Computed values

compound	space group	case	functional	E_surf [J m⁻²]
K2HgSnTe4	I-42m	(100) surface	r²SCAN+rVV10	0.31